DFT results

compound  symmetry  case  method  remark  result
Ca4TeSF4  #65  -1.2% uniaxial strain parallel to [010]  MACE-MPA-0 (machine-learned potential)  -  elastic strain energy 0.924 meV per atom; uniaxial stress (+ tensile, − compressive) -1.337 GPa
Y2CoMnCSi2  #8  -2% uniaxial strain parallel to [001]  SevenNet-0 (machine-learned potential)  -  elastic strain energy 2.571 meV per atom; uniaxial stress (+ tensile, − compressive) -2.580 GPa
Au6Sn5  #15  ε_biax = -0.75% in the (001) plane  PET-OMat-S (machine-learned potential)  -  elastic strain energy 0.409 meV per atom; average in-plane normal stress (+ tensile, − compressive) -0.355 GPa
CeIrAl4Ga2  P4/mmm  +4.5% shear strain between [110] and [001]  SevenNet-l3i5 (machine-learned potential)  -  elastic strain energy 3.259 meV per atom; shear stress component 1.236 GPa
SiO2  #182  -1.6% uniaxial strain parallel to [11-20]  r2SCAN meta-GGA  doubtful: the cell's symmetry or starting geometry may have kept it from a lower structure  elastic strain energy 1.114 meV per atom
Ba3Sn2O7  #65  ε_biax = -1.6% in the (100) plane  MACE-MPA-0 (machine-learned potential)  -  elastic strain energy 3.262 meV per atom; average in-plane normal stress (+ tensile, − compressive) -1.989 GPa
Mn5Co6Si  #71  under biaxial strain of +4.5% in the (001) plane, other dimensions fixed  MACE-MPA-0 (machine-learned potential)  -  elastic strain energy 56.92 meV per atom; average in-plane normal stress (+ tensile, − compressive) 15.68 GPa
NbCr3C4  #221  ε_biax = -2% in the (001) plane  DFT (PBEsol)  -  elastic strain energy 13.73 meV per atom; average in-plane normal stress (+ tensile, − compressive) -13.35 GPa
Ba3As2Sb  #189  ε_biax = -1.2% in the (10-10) plane  r2SCAN meta-GGA  -  elastic strain energy 1.994 meV per atom; average in-plane normal stress (+ tensile, − compressive) -0.634 GPa
In3Al3Se2Te4  #8  ε_biax = +1% in the (001) plane  r2SCAN+D3(BJ)  -  elastic strain energy 0.977 meV per atom; average in-plane normal stress (+ tensile, − compressive) 0.498 GPa
In2Ga2AsSb3  R-3m  -2.25% uniaxial strain along [0001]  r2SCAN meta-GGA  -  elastic strain energy 1.628 meV per atom; uniaxial stress (+ tensile, − compressive) -0.788 GPa
Mo3PtS7Te  #6  +1.2% uniaxial strain parallel to [100]  GFN1-xTB (tight binding)  doubtful: it relaxed to a cell whose proportions differ from the given one's by over 8%  elastic strain energy 0.860 meV per atom; uniaxial stress (+ tensile, − compressive) 1.173 GPa